First-principles data

[transition-state theory on rev-vdW-DF2//r2SCAN+rVV10] a-HfO2 slab with 6.7 surface OH per nm², reaction O-[C2H6ClSi]* + HfCl4 → O-HfCl3* + [C2H6ClSi]Cl at a full inhibitor layer of dichlorodimethylsilane (bound by SiMe2Cl2 + H* → SiC2H6Cl* + HCl; 3.3 per nm²), 1.19 nm² periodic slab, gas held at 10 Pa (remark: not checked against measurements; from a constrained structure, not a true saddle; one patch of a glass that a learned potential made; with estimated vibrations): log10 of the net rate per site in s⁻¹, ignoring competing reactions (150 °C) = -22.2, log10 of the net rate per site in s⁻¹, ignoring competing reactions (250 °C) = -18.2, log10 of the net rate per site in s⁻¹, ignoring competing reactions (350 °C) = -15.5
[rev-vdW-DF2//r2SCAN+rVV10] bare Ru(10-10) surface, reaction Hf(NMe2)4 → C8H23HfN4* + H* (by C-H scission; Hf(NMe2)4 = tetrakis(dimethylamido)hafnium) at a full inhibitor layer of aniline (bound by aniline → C6H6N* + ½ H2; 3.3 per nm²), less one molecule per cell,, 0.92 nm² periodic slab model (remark: not checked against measurements; crowded by its periodic images; its electronic state is in doubt; r2SCAN+rVV10's magnetism here may be an artefact): activation barrier (from the adsorbed state) = 0.80 eV
[transition-state theory on rev-vdW-DF2//r2SCAN+rVV10] bare W(110) surface, MoF6 adsorbed on a full inhibitor layer of butylphosphonic acid (bound by BuPO3H2 → PC4H10O3* + ½ H2; 5.4 per nm²), 1.48 nm² periodic slab model (remark: not checked against measurements; each molecule is taken to wait as the bound ion; the adsorbed precursor is ionized, so this holds only at about one per cell; with estimated vibrations): Arrhenius activation energy of molecular desorption (400 °C) = 1.56 eV, log10 of the rate constant of molecular desorption in s⁻¹ (250 °C) = 0.3, log10 of the rate constant of molecular desorption in s⁻¹ (400 °C) = 3.6, log10 of the rate constant of molecular desorption in s⁻¹ (550 °C) = 5.7
[ωB97M-V//r2SCAN+rVV10] amorphous SiO2 with 4.1 OH per nm², bis(cyclopentadienyl)dihydridomolybdenum adsorbed on a full inhibitor layer of acetic acid (bound by AcOH + OH* → C2H3O2* + H2O; 3.4 per nm²), 1.45 nm² cell (remark: not checked against measurements; one patch of a glass that a learned potential made; the slab has a lower form): molecular adsorption energy (negative if bound) = -0.83 eV
[transition-state theory on HSE06-D3(BJ)//r2SCAN+rVV10] Si0.5Ge0.5(100)-2×1 surface with one hydrogen atom bonded to each end of every dimer, reaction Ge-H* + MoOCl4 → Ge-MoOCl3* + HCl, 1.22 nm² periodic slab, gas held at 10 Pa (remark: r2SCAN+rVV10 missed its lab check on sticking probabilities; an electron probably moves on adsorption; its electronic state is in doubt; one random arrangement of the alloy; with estimated vibrations): log10 of the net rate per site in s⁻¹, ignoring competing reactions (150 °C) = 0.8, log10 of the net rate per site in s⁻¹, ignoring competing reactions (250 °C) = 0.7, log10 of the net rate per site in s⁻¹, ignoring competing reactions (350 °C) = 0.7, log10 of the net rate per site in s⁻¹, ignoring competing reactions (450 °C) = 0.7
[r2SCAN+rVV10] bare Cu(111) surface, reaction Ru(tmm)(CO)3 → Ru(tmm)(CO)2* + CO* (Ru(tmm)(CO)3 = tricarbonyl(trimethylenemethane)ruthenium) at a full inhibitor layer of 1,2,4-triazole (bound by triazole → C2H2N3* + ½ H2; 5.4 per nm²), 1.48 nm² periodic slab model (remark: not checked against measurements; a spectator ligand has slipped on or left its metal; the inhibitors move aside, over an unknown barrier): transition-state energy (relative to the separated reactants) = 1.74 eV, activation barrier (from the adsorbed state) = 2.20 eV, shift of the transition-state energy by the inhibitor (inhibited less uninhibited surface, each at its best site) = 2.36 eV
[rev-vdW-DF2//r2SCAN+rVV10] TiN(111) surface with 1 ML of F at the lattice positions of the next N layer, reaction MoOCl4 → MoCl4* + O* (in which further bonds part too), 0.93 nm² periodic slab model (remark: r2SCAN+rVV10 missed its lab check on barriers; a structure isn't fully relaxed; includes a rearrangement of the surface; its electronic state is in doubt; other bonds change too; the path was followed in a higher electronic state; the saddle may be that of another motion): activation barrier (from the adsorbed state) = 0.39 eV
[transition-state theory on HSE06-D3(BJ)//r2SCAN+rVV10] wurtzite CoO(0001) with 5.7 bridging OH per nm² (a model of cobalt's native oxide), carrying the product of Ru(EtCp)2 → C14H17Ru* + H* (by C-H scission, and then H2O leaves to the gas, taking the surface's OH with it), reaction Ru(EtCp)(C7H8)* + H2 → RuH(C7H8)* + EtCpH, 1.40 nm² periodic slab, gas held at 10 Pa (remark: not checked against measurements; a higher saddle may lie on the way; a lower path may exist; a spin crossing wasn't calculated; other bonds change too; the precursor's own reaction is doubtful): log10 of the net rate per site in s⁻¹, ignoring competing reactions (150 °C) = -23.9, log10 of the net rate per site in s⁻¹, ignoring competing reactions (250 °C) = -18.8, log10 of the net rate per site in s⁻¹, ignoring competing reactions (350 °C) = -15.3, log10 of the net rate per site in s⁻¹, ignoring competing reactions (450 °C) = -12.8
[r2SCAN+rVV10] bare CoSi2(111) slab with a Si-Co-Si top trilayer, reaction C5H14NSi* → CH3* + C4H11NSi* at a full inhibitor layer of (dimethylamino)trimethylsilane (bound by SiMe3(NMe2) → SiC5H14N* + H*; 2.7 per nm²), 1.10 nm² periodic slab model (remark: this method missed its lab check on layers' densities and losses; the products may lie far above their lowest places): reaction energy (to the adsorbed products) = 0.21 eV
[transition-state theory on rev-vdW-DF2//r2SCAN+rVV10] amorphous Si3N4 with 4.3 NH2 and 4.3 NH per nm², bis(ethylcyclopentadienyl)ruthenium adsorbed on a full inhibitor layer of phenol (bound by phenol → C6H5O* + H*; 1.7 per nm²), 1.16 nm² cell, gas at 10 Pa (remark: not checked against measurements; one patch of a glass that a learned potential made; the slab has a lower form; with estimated vibrations): log10 of the equilibrium fractional coverage by the intact molecule, ignoring reactions (250 °C) = -6.0
[transition-state theory on r2SCAN+rVV10] a-Al2O3 with 7.2 F/nm², reaction F* + HfCl4 → Cl* + HfFCl3 at a full inhibitor layer of (dimethylamino)trimethylsilane (bound by SiMe3(NMe2) → SiMe3(NMe2)*; 0.9 per nm²), 1.11 nm² periodic slab, gas held at 10 Pa (remark: not checked against measurements; from a constrained structure, not a true saddle; one patch of a glass that a learned potential made; the slab has a lower form; with estimated vibrations): Arrhenius activation energy of the reaction from the adsorbed state (250 °C) = 0.70 eV, log10 of the prefactor of the reaction from the adsorbed state in s⁻¹ (250 °C) = 13.1, log10 of the rate constant of the reaction from the adsorbed state in s⁻¹ (250 °C) = 6.4, log10 of the reverse rate constant in s⁻¹ (250 °C) = 6.4, log10 of the reaction probability per collision (250 °C) = -0.1